First-principles data

With DFT-HSE06, we obtain for a (110) surface slab of Ca3SnSe4 (about 12 Å thick ({100} on the underlying cubic axes), with Mg for the outermost Ca) an E_vac − E_CBM of 3.48 eV.
Calculations on a neutral missing vanadium atom in kagome metal KV3Sb5 (27-atom cell, from the pure elements) with MACE-MPA-0 (machine-learned potential) yield a defect formation enthalpy ΔHf of 1.23 eV.
Calculations on Se substituting for O in Sn2OF5 in C2/m, monoclinic (1 in 4) with DFT-PBEsol yield a theoretical maximum bandgap in the neighbourhood of the Fermi energy of 2.006 eV and a theoretical energy gap between occupied and unoccupied states of 2.006 eV.
With DFT-r2SCAN, we obtain for ZrTaPtGe2 in Cm a mean interatomic distance between zirconium and its 8 nearest neighbouring atoms of 2.871 Å and a mean interatomic distance between tantalum and its 8 nearest neighbouring atoms of 2.872 Å.